First-principles data

IrCoGa2(110) surface (No. 123), 6.3 Å film
functional: r2SCAN+rVV10
surface energy: 1.8 J/m²

Ru3Ir(0001) surface (No. 194), 8.6 Å film
functional: vdW-DF3-opt1
density of states within about 0.2 eV of the Fermi level: 1.159 states/eV per atom

Ge6SnSi3C6 (Pm)
functional: PBEsol
formation energy: 0.4 eV per atom

Ag4Cu(110) surface (No. 47), 9.1 Å film
functional: r2SCAN+SOC
theoretical band gap: 0.0 eV

K2LaReN4 (No. 82)
functional: PBEsol
remark: doubtful: the cell is unstable against strain in DFT
elastic constant C11: 84.85 GPa
elastic constant C12: 34.33 GPa
elastic constant C13: 40.15 GPa
elastic constant C33: 33.71 GPa
elastic constant C44: -10.33 GPa

Ca2ZrO4(100) surface (No. 55), 11.4 Å film
functional: r2SCAN
ionization potential: 5.9 eV

PdAgF4 (No. 14), neutral Pd self-interstitial (Pd_{i}), 24-atom cell
functional: r2SCAN-L
density of states within about 0.4 eV of the Fermi level: 0.411 states/eV per atom

ZrMoSi (Pnma), (010) surface, 5.2 Å film
functional: r2SCAN
mean distance to the nearest neighbour: 2.590 Å
distance between the film's outermost nuclei: 3.804 Å
shortest distance between two atoms: 2.506 Å

MoSSe (P3m1), I substituting for Se (site 3 of 3), 1 in 12
functional: PET-OMat-S+D3(BJ) (machine-learned potential)
substitution energy: 1.1 eV

HfAuN, slab cut parallel to the (010) plane, about 10 Å thick (on the ordered crystal's own axes)
functional: HISS
work function: 3.9 eV

WMo2Se4Te2, Bi substituting for Se (site 2 of 4) in a sheet, 1 in 12
functional: r2SCAN
remark: doubtful
electron affinity: 5.2 eV

V4Cr3Ru (Pmmm)
functional: AM05
density of states within about 0.4 eV of the Fermi level: 0.688 states/eV per atom

PtSe2 (No. 62)
functional: r2SCAN
remark: doubtful: it includes the strain energy of another functional's geometry
formation energy: -0.3 eV per atom

LaCoNiAs2 (I-4m2), (100) surface, 4.1 Å film
functional: r2SCAN
density of states within about 0.2 eV of the Fermi level: 0.485 states/eV per atom
spin polarisation near the Fermi level: 0.61 %
largest spin moment on one atom: 0.094 μB

BeZn2SeTe2 (No. 156)
functional: HSE06
volume: 25 Å³ per atom

MoCo3 (Pmmn), (100) surface, 8.0 Å film
functional: optB88-vdW
work function: 4.9 eV

CrSb3S8 (No. 166), isolated sheet, 1 layer
functional: rVV10
theoretical band gap: 0.0 eV

TiAl3 (I4/mmm), Cd substituting for Ti (site 2 of 2), 12.5% Cd
functional: r2SCAN
lattice constant a: 3.896 Å
lattice constant c: 33.39 Å
mean distance from the doped site to its 12 nearest neighbours: 2.884 Å
change in volume per atom: 1.553 %

Sr3Mg2Au3Sn (No. 38)
functional: r2SCAN
lattice constant a: 4.328 Å
lattice constant b: 13.73 Å
lattice constant c: 8.007 Å
density: 7.129 g/cm³
mean distance to the nearest neighbour: 2.997 Å
shortest distance between two atoms: 2.808 Å

ZrTi2Sn2Se10 (No. 12), isolated sheet, 2 layers
functional: LDA
electron affinity: 5.7 eV

Bi2Ge3O9 (No. 176), In-on-Ge substitution (InGe), 1 in 6
functional: r2SCAN
substitution energy: 2.9 eV

Al2SiS(110) surface (No. 122), 7.8 Å film
functional: r2SCAN
electron affinity: 4.3 eV

MoAl(110) surface (No. 227), 4.4 Å film
functional: HSEsol
remark: doubtful: it includes the strain energy of another functional's geometry
surface energy: 2.5 J/m²

In3B2PAs4(100) surface (No. 44), 7.6 Å film
functional: rev-vdW-DF2
theoretical band gap: 0.0 eV

Sb2Se2Te (No. 160), Cl-on-Te substitution (ClTe), 1 in 7
functional: LDA
substitution energy: -0.4 eV

TaRh(101) surface (No. 123), 13.7 Å film
functional: HSE06
density of states within about 0.2 eV of the Fermi level: 0.515 states/eV per atom

LiSrBi(100) surface (No. 129), 9.6 Å film
functional: r2SCAN
surface energy: 0.7 J/m²

Mn2Fe4PdNi5 (P2/m)
functional: PBEsol
lattice constant a: 5.014 Å
lattice constant b: 3.567 Å
lattice constant c: 7.935 Å

Ca2LaSbO6(001) surface (No. 14), 12.3 Å film
functional: HSE06
mean distance to the nearest neighbour: 2.078 Å
distance between the film's outermost nuclei: 11.83 Å
shortest distance between two atoms: 1.925 Å

ScCuO2, (11-20) film, about 10 Å thick, with Al for the outermost Sc
functional: HSE06
theoretical smallest direct gap: 3.620 eV

Ca2Au3Sn2 (No. 12), neutral vacant Sn site (VSn) (11-fold site), 42-atom cell, from the pure elements
functional: HSE06
remark: doubtful: it includes the strain energy of another functional's geometry
formation energy: 2.3 eV

IrCu (No. 70)
functional: LDA
volume: 12 Å³ per atom